| Compound | Symmetry | System | Theory | Remark | Result |
|---|---|---|---|---|---|
| gas-phase dissociative electron attachment e⁻ + Y(NH2)(NEtMe)2 → Y(NEtMe)2 + NH2⁻ | - | - | r2SCAN-D4//ωB97X-D3(BJ) | not checked against measurements | thermodynamic threshold (T = 0 K) 3.44 eV |
| Si–H- and NH-bearing β-Si3N4(0001) (6.0 and 6.0 per nm² respectively) | - | recoil ejection of N from the surface, outward normal impulse on the nitrogen atom, bound to the surface via 3 silicon neighbors and recessed 1.01 Å from the highest atom, 1.50 nm² simulation cell at 0 K | r2SCAN+rVV10 on r2SCAN geometries | not checked against measurements | neutral N removal energy at frozen geometry 11.22 eV |
| sapphire (Al2O3) | - | Ge_Al–F_O center, charge -1, spin 1/2, about C1 symmetry, nucleus: Al with 6 O at 1.87 to 2.03 Å, 3.03 Å from the atom with the most spin | HSE06 | this charge is never the stable one; the isotropic part lacks core polarization | ²⁷Al Fermi contact coupling A_iso 18.6 MHz; ²⁷Al anisotropic hyperfine constant b (A∥ = a + 2b) 3.58 MHz |
| W | Im-3m | ordered alloy with As on 1 of 16 W sites, neutral W15As cell of symmetry Pm-3m, in tension along [100], other stresses relaxed | RPBE | - | tensile Cauchy stress σ at a strain of 13.6% 21.7 GPa; tensile Cauchy stress σ at a strain of 15% 21.4 GPa; tensile Cauchy stress σ at a strain of 17.5% 19.6 GPa |
| Mg3CdTe4 | P-43m | O on Te's site, an ordered alloy | HSE06 | - | nearest-neighbor O-Mg distance (charge state 0) 1.95 angstrom; distance of the O atom from the lattice site, charge 0 0.62 angstrom; nearest-neighbor O-Mg distance (charge state -1) 1.94 angstrom; distance of the O atom from the lattice site, charge -1 0.68 angstrom; nearest-neighbor O-Mg distance (charge state -2) 1.91 angstrom; distance of the O atom from the lattice site, charge -2 1.09 angstrom |
| beta-Ga2O3 | C2/m | interstitial H next to interstitial O, net spin 1 μB at charge 0 and 0 μB at charge -1, in a metastable form at charge -1 | HSE06 | one charge is never the lowest (negative U); the host also self-traps holes; such values missed their lab check | emission linewidth at 0 K for hole capture by the -1 charge state 0.49 eV |
| CoCl2(10-14) with a single extra CoCl2 formula unit | - | reaction Co* + Cl* + CH3OH(g) → Co(OCH3)* + HCl(g) at the added Co atom (originally bonded to 4 Cl), simulation cell with a 1.49 nm² cross-section parallel to the surface | rev-vdW-DF2//r2SCAN+rVV10 | not checked against measurements; its electronic state is in doubt | ligand uptake energy (negative = exothermic) 0.22 eV |
| monoclinic ZrO2 | - | Nb_Zr, total spin moment of 1 μB in the 0 charge state and 2 μB in the -1 charge state | DD-r2SCAN | - | (0/-1) defect level above the top of the valence band 4.76 eV; (0/-1) defect level below the bottom of the conduction band 1.25 eV |
| melt-quenched amorphous InGaZnO4 (quench rate 3 K/ps) | - | In atom (bonded to 6 O; to 5 O without the defect; 3.68 Å from the defect) at an O vacancy (charge +2; the missing O was bonded to 3 Ga; nearest metals Ga at 1.6 Å, Ga at 2.1 Å, Ga at 2.7 Å, Ga at 2.7 Å and In at 3.2 Å) | r2SCAN | not checked against measurements; a learned potential made the glass; includes a lasting rearrangement of the glass; without the cell's charged background, about 0.2 eV higher per unit of positive charge; with the core hole its sign may differ | In 1s binding energy shift in the initial-state approximation, relative to the In mean in the pristine film 0.04 eV; defect-induced initial-state shift in the In 1s binding energy of the same atom 0.03 eV |
| C-type Sc2O3 | - | Zr_Sc, Sc site with O coordination number 6 and average bond distance 2.12 Å, supercell moment 1 μB for charge 0, 0 μB for charge -1 | HSE06 | one charge is never the lowest (negative U); such values missed their lab check | relaxation energy in charge state 0, from the equilibrium geometry of charge state -1 1.05 eV; HR factor, q = 0, starting at the q = -1 geometry 23; effective phonon frequency ħΩ for charge state 0 in the 0/-1 configuration coordinate diagram 39 meV; relaxation energy in charge state -1, from the equilibrium geometry of charge state 0 0.92 eV; HR factor, q = -1, starting at the q = 0 geometry 20; effective phonon frequency ħΩ for charge state -1 in the 0/-1 configuration coordinate diagram 39 meV |
| polar orthorhombic (Pca21) Hf0.5Zr0.5O2 with Be on 3.12% of the cation sites and compensating vacancies on 1.56% of the O sites | - | film orientation (001), biaxial strain -2%, one Zr16Hf15BeO63 SQS, switching path: uniform, polar ↔ spacer layer swap | HSE06 on r2SCAN+rVV10 geometries | - | theoretical band gap (at the transition state) 5.7 eV |
| a shorted capacitor of wurtzite Zn0.67Mg0.33O (0001) between Ti-ended TiB2(0001) electrodes | - | 8 cation planes thick, ordered alloy with zigzag chains of the rarer cation, AlB2-type TiB2 strained to fit the film, single domain | PBEsol with a finer k-mesh on r2SCAN+rVV10 geometries | the same calculation in HSE06 missed its lab check; the electrode is strained by up to 7.3%; an interface reacted; carriers spilled into the film in r2SCAN+rVV10, so barriers and fields reflect a pinned band edge, not the interface | EC − EF at the interface that the polarisation points away from -1.30 eV; n-type Schottky barrier with polarisation pointing towards the interface 0.10 eV; depth of the valence-band maximum below the electrode Fermi level (P away from the interface) 2.88 eV; φBp at the interface where P points from the film into the electrode 1.49 eV |
| thermal ALD of CuAl on Al/Cu-terminated η2-CuAl(001) (axes b < c < a) from [Cu(Me-amd)]2, then AlH(CH3)2 | - | doses: 10 Pa for 2 s then 100 Pa for 10 s, with 5 s purges, Me-amd: N,N'-dimethylacetamidinate | a mean-field microkinetic model on optB88-vdW//rev-vdW-DF2 (worse than guessing on published processes) | this model missed its lab check; the window may not be saturated; growth from the precursor alone may be false; the precursor already loosens a ligand as it lands; the model has no sink for the precursor's carbon, so any that stays limits growth; no sign that the precursor is stable | ALD process window, max. temperature (50–400 °C scanned) 75 °C |
| non-crystalline Ga-Zn oxide of metal composition Ga:Zn = 5:1 | - | O atom (bonded to 2 Ga and 1 Zn; 3.06 Å from the defect) at an O vacancy holding one H (charge +1; as H on metal; the missing O was bonded to 2 Ga and 1 Zn; nearest metals Ga at 2.0 Å, Ga at 2.0 Å, Zn at 2.6 Å, Ga at 3.1 Å and Ga at 3.3 Å) | LAK on r2SCAN geometries | such values missed their lab check; a learned potential made the glass | ¹⁷O QCC (C_Q) 5.97 MHz |
| CH2CH2I adsorbed on Ir(111) with an I precoverage of 4.8 nm⁻² | - | 1.03 nm² of surface per periodic cell | rev-vdW-DF2 | - | d(C_ads–Ir_surf), shortest 2.14 angstrom; d(I_ads–Ir_surf), shortest 2.68 angstrom; length of the longest C-H bond within the adsorbed species 1.10 angstrom; d_C–C of the adsorbed species 1.50 angstrom; intramolecular C–I bond length of the adsorbed species 2.23 angstrom |
| gas-phase ligand exchange MoH2(EtCp)2 + SiH2Cl2 → MoH(EtCp)2Cl + SiH3Cl | - | - | ωB97M-V//ωB97X-D3(BJ) | - | quantum tunnelling correction factor at 100 °C from the Eckart model for the highest transition state 1; quantum tunnelling correction factor at 200 °C from the Eckart model for the highest transition state 1; quantum tunnelling correction factor at 300 °C from the Eckart model for the highest transition state 1; quantum tunnelling correction factor at 400 °C from the Eckart model for the highest transition state 1 |
| a-HfO2-coated a-In2O3 | - | In atom (bonded to 5 O at 2.08 to 2.31 Å and 1 S at 2.69 Å; bonded to the added S; 1.1 Å into the amorphous HfO2 from the interface) at an O vacancy with added S (charge +2; 2.6 Å into the amorphous HfO2 from the interface) in a stack | PBEsol ΔSCF on HSE06 geometries | atoms' shifts narrowly missed their lab check; one small model of the interface; includes a wider rearrangement of the stack | XPS binding-energy shift of In 3d from the same atom's defect-free value 0.15 eV; initial-state In 3d binding energy shift relative to the same atom in the defect-free structure 0.28 eV; screening part of the defect-induced In 3d core-level shift (same atom, with vs. without the defect) -0.13 eV |
| reaction SiHCl3* → SiHCl2* + Cl* on Si-terminated CoSi2(111) precovered with 2.7 Me-amd per nm² | - | 1.49 nm² cell, Me-amd: N,N'-dimethylacetamidinate | harmonic transition-state theory on optB88-vdW//rev-vdW-DF2 | the same calculation in rev-vdW-DF2 missed its lab check on clean surfaces' barriers; the layer has a lower arrangement that the search missed; the barrier may be too low, as DFT didn't follow the whole path | log10 k_fwd (s⁻¹) at 200 °C 5.4; log10 k_fwd (s⁻¹) at 300 °C 6.8; log10 k_fwd (s⁻¹) at 400 °C 7.9; log10 of the reactive sticking probability at 300 °C, assuming no blocking by the layer -4.5 |
| clean niobium (110) surface | - | ordered monolayer of the thiol C6H6S (R-SH → RS* + ½ H2, R = phenyl), coverage 4.34 molecules nm⁻², 2 per surface cell | rev-vdW-DF2 | - | average number of bonds formed with the substrate 4 per molecule; mean S_ads–Nb_surf bond length 2.59 angstrom |
| splitting of chemisorbed CH3CH2CH into adsorbed CH3CH2C and a hydrogen adatom on Al-terminated Ni2Al3(10-11) | - | - | r2SCAN+rVV10//rev-vdW-DF2 | the same calculation in rev-vdW-DF2 missed its lab check | energy barrier for the surface reaction from the adsorbed initial state 1.28 eV |
| 4H-SiC | P63mc, hexagonal | Ru_i, 4H polytype, charge +1, spin 1/2, about Cs symmetry, nucleus: C with 4 Si at 1.84 to 2.02 Å and 1 Ru at 2.21 Å, 2.21 Å from the atom with the most spin | HSE06 | - | isotropic ¹³C hyperfine coupling constant 16.0 MHz; b(¹³C) (where A∥ = a + 2b) 3.10 MHz; Voronoi spin population of the atom 0.031 electrons; net s-electron spin within the atom's projector augmented-wave sphere 0.002 electrons; atomic p spin population ρp (PAW sphere) 0.007 electrons |
| short-circuited VN(111)/wz-Al0.86B0.14N(0001)/VN(111) heterostructure with each electrode terminated by its N plane | - | monodomain ordered-alloy slab of 8 cation planes, minority cations forming zigzag chains, NaCl-structure VN strained to be commensurate with the slab | RPBE on r2SCAN+rVV10 geometries | the same calculation in HSE06 missed its lab check; an electrode reconstructed; an interface reacted; sensitive to spin | EC − EF at the interface that the polarisation points away from 3.37 eV; n-type Schottky barrier with polarisation pointing towards the interface 3.17 eV; depth of the valence-band maximum below the electrode Fermi level (P away from the interface) 1.20 eV; φBp at the interface where P points from the film into the electrode 1.39 eV |
| Mo | Im-3m | Ag-O pair (Ag on Mo's site and interstitial O), 108-site supercell, 2.61 Å apart, sharing 2 host neighbours, O beside 5 Mo | r2SCAN | not checked against measurements; the interaction reaches far, so further shells and periodic images may matter | E_bind (> 0 attractive, < 0 repulsive) 0.625 eV |
| V_Ga close to the coherent Al0.5Ga0.5N/GaN(0001) heterointerface, Al0.5Ga0.5N strained to GaN | - | 1.6 Å into Al0.5Ga0.5N off interface 1, where GaN presents its Ga face (0001) to Al0.5Ga0.5N, 4×N coordination | HSE06 | one site in one model; this method missed its lab check | -1/-2 CTL relative to the Al0.5Ga0.5N VBM 2.06 eV; EC − Et (-1/-2, Al0.5Ga0.5N) 2.09 eV; -2/-3 CTL relative to the GaN VBM 2.16 eV; EC − Et (-2/-3, GaN) 1.05 eV; -2/-3 CTL relative to the Al0.5Ga0.5N VBM 2.48 eV; EC − Et (-2/-3, Al0.5Ga0.5N) 1.67 eV |
| fluorinated m-HfO2(-111) with 18.3 F/nm² | - | reaction Hf(py)2* + 4 F* → Hf vacancy + HfF4(py)2(g) (py = pyridine) at a top Hf atom (originally bonded to 6 F; already out on the surface, 6.3 Å from its lattice site), 1.31 nm² cell of a rebuilt version of the surface | RPBE//r2SCAN+rVV10 | not checked against measurements; crowded by its periodic images; the surface has many rebuilt forms, and lower ones may exist; the surface is metastable, as it has a lower form | energy cost of releasing the etch product from the surface into the gas phase 0.42 eV |
| amorphous SiO2 with 4.1 F atoms/nm² | - | N atom (bonded to 2 C and Hf; N-C 1.45 to 1.46 Å, N-Hf 2.09 Å) of intact adsorbed HfCp(NMe2)3, coverage = 0.69/nm2 | r2SCAN ΔSCF on r2SCAN+rVV10 geometries | its lab check passed, but had no case like this; one small patch, and a learned potential made the glass; the surface is metastable, as it has a lower form | N 1s binding energy (referenced to the vacuum level of the adsorbate-free surface, calibrated to one measured line) 403.30 eV |
| monoclinic HfO2 | P21/c | Ta on Hf's site next to interstitial N, charge -3, spin 1/2, about C1 symmetry, nucleus: Hf with 7 O at 2.04 to 2.65 Å and 1 N at 2.14 Å, 3.02 Å from the atom with the most spin | DD-PBE0 on HSE06 geometries | - | Voronoi spin population of the atom 0.039 electrons |
| amorphous Ga-Zn oxide (Ga:Zn = 2:1) | - | Zn atom (bonded to 4 O at 1.93 to 2.00 Å), defect-free, quenched sample 3 | r2SCAN | such values missed their lab check; a learned potential made the glass | ⁶⁷Zn quadrupole coupling constant (C_Q) -11.8 MHz; EFG asymmetry parameter η 0.15 |
| near-interface Mg_Al in an a-Al2O3/a-InGa3Zn2O8 stack | - | a-InGa3Zn2O8 side, 0.0 Å from interface 1, site with 5 O nearest neighbors | HSE06 | one site in one model; a metastable level; involves a charge at which the stack's own anions bond to each other; this method missed its lab check; includes rebonding | offset ΔQ of the potential energy minima in the configuration coordinate diagram, +1/0 10.3 amu^½ Å |
| amorphous In-Ga-Zn oxide (In:Ga:Zn = 5:1:3) | - | In atom (bonded to 5 O and 1 H; to 5 O without the defect; 2.34 Å from the defect) at an O vacancy with one H 2.4 Å away (charge -1; as H on metal; the missing O was bonded to 2 In, 1 Ga and 1 Zn; the metals nearest to the vacant site are In at 1.5 Å, In at 1.8 Å, Zn at 2.6 Å, Ga at 2.9 Å and Zn at 3.7 Å) | HSE06 on r2SCAN geometries | such values missed their lab check, which had only other elements; a learned potential made the glass; it may ionize in a larger cell; metals trap two of the electrons, and in HSE06 such forms are almost never as stable as charge +1; the sign means little, as η is near 1 | ¹¹⁵In C_Q 136 MHz |
| HfCp(NMe2)3 adsorbed on bare GaAs(110) | - | molecularly adsorbed at 0.74 per nm² | HSE06-D3//r2SCAN+rVV10 | the same calculation in r2SCAN+rVV10 missed its lab check | Ead (negative values indicate attraction to the surface) -1.67 eV |
| Mn substituting for Ni at the NiAl(110)/Ta-terminated WC-type TaN(0001) coincidence interface | - | Γ = 1/1.51 atoms/nm², 13:20 interface supercell, twisted by 16.1°, TaN lattice strained 1.5% and -0.6% | RPBE | the same calculation in r2SCAN missed its lab check; an idealized interface, with no sites tried inside the TaN; the conductor would break within itself first | Rice-Wang embrittlement energy per solute atom, signed negative for embrittlers and positive for cohesion enhancers, solute ending up on the NiAl fracture surface 0.22 eV |